Calculated properties

Ga1 In1 O4 Zn1 [No. 160], As in an interstitial position, ordered approximant, 1e20 defects/cc, each with charge +3, excl. free-carrier scattering, directional avg. by PBEsol (partly with r2SCAN force constants) + T-matrix and Boltzmann transport (remark: the same calculation in r2SCAN missed its lab check on dopants that give free carriers; the defect's scattering is probably a little low; the real, disordered material conducts heat much less well; probably a little high, from the phonon mesh; rough, as an atom is too loosely held to be harmonic) → reduction of the lattice thermal conductivity at 300 K 47 %, added thermal resistivity at 300 K 39 m K/kW